Computed values

- Zr₆CuBi₂ [#157], Sb-for-Bi substitution (SbBi), 1 in 6: BEEF-vdW (remark: doubtful: it includes the strain energy of another functional's geometry) ΔE_sub -0.98 eV
- TiTaAlC [#187], Mn-for-Ti substitution (MnTi), 1 in 8: PET-OMat-S (machine-learned potential) ΔE_sub 1.52 eV